| formula | case | method | remark | decadic logarithm of the rate of passage over the barrier (s⁻¹ per empty site) starting from gas at 1 Torr and 100 °C | decadic logarithm of the rate of passage over the barrier (s⁻¹ per empty site) starting from gas at 1 Torr and 200 °C | decadic logarithm of the rate of passage over the barrier (s⁻¹ per empty site) starting from gas at 1 Torr and 300 °C | decadic logarithm of the rate of passage over the barrier (s⁻¹ per empty site) starting from gas at 1 Torr and 400 °C | log10 of the rate constant (s⁻¹) for reaction from the adsorbed state at 100 °C | log10 of the rate constant (s⁻¹) for reaction from the adsorbed state at 200 °C |
|---|---|---|---|---|---|---|---|---|---|
| low-cristobalite SiO2(101) carrying 4.9 single (Q³) SiOH groups per 100 Å² | reaction O-AsCl2* + H2O → O-AsCl(OH)* + HCl (co-reactant's ligand exchange; following O-H* + AsCl3 → O-AsCl2* + HCl; the grafted As is bonded to one O of the surface), simulation cell of area 1.63 nm² | transition-state theory on RPBE//r²SCAN+rVV10 | r2SCAN+rVV10 missed its lab check on barriers; a higher saddle may lie on the way | -7.3 | -5.5 | -4.2 | -3.3 | -1.3 | 1.5 |